Computed values

[r²SCAN+rVV10] Q³ α-cristobalite SiO₂(101) surface (4.9 SiOH nm⁻²), band of the torsion of OH bonded to Si (mixed with the bend of OH bonded to Si and Ta; torsion of OH bonded to Ta; the lower in wavenumber of 2 such; 2 modes per cell) at the reacting site before the step Ta-O-H* + HfCl4 → Ta-O-HfCl3* + HCl (earlier: TaCl5 binds at O-H and loses Cl as HCl, then H2O replaces the grafted group's Cl with OH, releasing HCl (four times)), 1.6 nm² per periodic cell (remark: such values missed their lab check in r2SCAN+rVV10; less sure, as it couples to atoms that were held): harmonic wavenumber (intensity-weighted mean) = 560 cm-1, harmonic wavenumber with D in place of H = 415 cm-1
[DD-r²SCAN] diamond-cubic Ge [Fd-3m, No. 227], arsenic–carbon defect pair (As_Ge–C_Ge), N↑ − N↓ equivalent to 1 μB at q = 0 and 0 μB at q = -1 (remark: the pair isn't bound at some charges): mass-weighted displacement ΔQ between the charge states (0/-1) = 1.42 amu^½ Å, largest displacement of an atom between the charge states (0/-1) = 0.18 Å
[r²SCAN] Al₃Ni₂ [P-3m1, No. 164], vacancy-mediated bismuth diffusion, substitutional on the Al site, paired with V_Al (remark: not checked against measurements; an upper bound; activation energies built on it missed their lab check): migration barrier (within the (001) plane) = 1.85 eV, upper bound on the migration barrier (in all three dimensions) = 2.44 eV, top of the highest hop in which the guest moves (above the lowest guest-vacancy pair) = 0.96 eV
[HSE06] interstitial O near the interface of amorphous Al2O3 on amorphous SiO2, 5.5 Å into the amorphous Al2O3 from interface 2, bonded to 1 O at charge +2, bonded to 2 Al at charge -2 (remark: one site in one model; includes a wider rearrangement of the stack; not converged with the cell's size; an unsure charge correction; this method missed its lab check): effective correlation energy U (charge +1) = 1.31 eV
[PBEsol ΔSCF on r²SCAN geometries] monoclinic HfO₂, titanium–lithium defect pair (Ti_Hf–Liᵢ), charge +1, atom: O with 1 Ti at 1.95 Å, 1 Li at 2.10 Å and 2 Hf at 2.15 to 2.21 Å, 2.0 Å from the defect (remark: such values missed their lab check): core-level O 1s binding-energy shift (relative to the same site in the perfect crystal) = 0.27 eV, core-level O 1s binding-energy shift (relative to the mean over O's sites in the perfect crystal) = 0.03 eV
[r²SCAN] Mg-doped Si (Fd-3m, 3.12 at.% substitutional Mg, 1.5×10²¹ cm⁻³), periodic neutral impurities, r2SCAN lattice of the undoped host: mean linear lattice strain if the cell were freed = 0.556 %, linear lattice strain per dopant density = 3.59 Å³
[LAK on r²SCAN geometries] amorphous In-Zn-O with In:Zn = 1:3, O atom (bonded to 4 Zn; to 5 Zn without the defect; 2.19 Å from the defect) at an O vacancy (charge +2; the missing O was bonded to 4 Zn; nearest metals Zn at 1.9 Å, Zn at 2.1 Å, Zn at 2.4 Å, Zn at 2.9 Å and Zn at 2.9 Å) (remark: such values missed their lab check; a learned potential made the glass): quadrupole coupling C_Q of ¹⁷O = 2.45 MHz
[r²SCAN + T-matrix] c-BP, arsenic incorporated on the boron sublattice, uncharged (remark: not checked against measurements; rough, as its electronic state depends on the k-points): lowest resonant phonon-scattering frequency (sharp or broad, from the scattering phase shifts) = 3.5 THz
[HSE06] diamond cubic Si [Fd-3m], Zn on Si's site next to interstitial C, net spin 1 μB at charge +1 and 0 μB at charge 0 (remark: it has rearranged away from the named sites; the same atoms are lower as another defect; such values missed their lab check): emission width at 0 K (electron capture at charge +1) = 0.12 eV
[HISS] wurtzite GaN [P6₃mc, No. 186], lithium–zinc defect pair (Li_Ga–Zn_Ga), N↑ − N↓ equivalent to 2 μB at q = -1 and 1 μB at q = -2 (remark: the pair isn't bound at some charges; such values missed their lab check): vertical emission energy if radiative (electron capture at charge -1) = 1.72 eV, vertical photoionization energy (electron release from charge -2) = 3.41 eV, vertical emission energy if radiative (hole capture at charge -2) = 0.65 eV, vertical photoionization energy (hole release from charge -1) = 2.34 eV
[PBEsol on HSE06 geometries] zircon (ZrSiO₄), lanthanum–vacancy defect pair (La_Zr–V_O), charge state -2, total spin 1/2, point group approx. Cs: net spin on all the La atoms = 0.12 electrons, net spin on all the O atoms = 0.23 electrons, net spin on all the Si atoms = 0.12 electrons, net spin on all the Zr atoms = 0.53 electrons
[ωB97M-V//r²SCAN+rVV10] otherwise clean InP(111)A 2×2 surface, reaction H* + H* → H2(g) (recombinative desorption) at two bonded surface atoms (In-H and P-H), in-plane supercell area 1.80 nm² (remark: not checked against measurements): reaction energy (to the separated products) = 0.20 eV, reaction energy (to the adsorbed products, before desorption) = 0.13 eV, desorption energy of the gaseous product = 0.07 eV